Calculated properties

an excess chlorine atom in a-TaN (mean over cells) was studied in r2SCAN on a learned potential's geometries (remark: a learned potential made the glass; too high, as those sites weren't relaxed in DFT), where its median energy of its other sites above the most stable equals 4.07 eV. an extra N atom in amorphous WSi2 (mean over cells) was studied in r2SCAN on a learned potential's geometries (remark: a learned potential made the glass; too high, as those sites weren't relaxed in DFT), where its median energy of its other sites above the most stable equals 1.86 eV. Within r2SCAN on a learned potential's geometries, an excess chlorine atom in a-Ta36Si14N50 (mean over cells) (remark: a learned potential made the glass; too high, as those sites weren't relaxed in DFT) is found to have a median energy of its other sites above the most stable of 3.93 eV. Within r2SCAN on a learned potential's geometries, an extra N atom in amorphous TaN (mean over cells) (remark: a learned potential made the glass; too high, as those sites weren't relaxed in DFT) is found to have a median energy of its other sites above the most stable of 3.55 eV.